{"formula": "LaZrGe2", "sg": "P2_1/m, monoclinic", "xc": "r2SCAN+rVV10", "rigidity modulus [GPa]": 50, "modulus of elasticity [GPa]": 127}
{"formula": "CdGaON", "sg": "P-3m1, trigonal", "xc": "DFT-r2SCAN", "ΔE_f [eV per atom]": -0.76}
{"formula": "LiGaNb2Se4Cl3", "sg": "R3, rhombohedral", "xc": "optB86b-vdW", "exfoliation energy per unit area [meV/Å^2]": 12.4}
{"formula": "BiZn8InSn2O8", "sg": "Cm", "case": "no spin", "xc": "r2SCAN+rVV10", "crystal density [g cm⁻³]": 6.71, "cohesive energy [eV per atom]": 3.65, "DOS(E_F) [per eV per atom]": 0.07}